[r2SCAN] Th5PSe4 (C2/m), (201) surface: E_surf = 0.90 J m-2
[HSE06] C2H4O2N2 (P21/c): calculated bandgap energy = 3.21 eV
[r2SCAN] PmCu3 (P63/mmc): ρ = 7.96 g/cm³, E_hull (compound itself excluded from the hull) = 79 meV atom⁻¹, total DOS at the Fermi energy = 0.58 per eV per atom
[r2SCAN] Hf3Al3C5 (P63/mmc), neutral C vacancy: M_tot(with vacancy) − M_tot(pristine) = 0.00 μ_B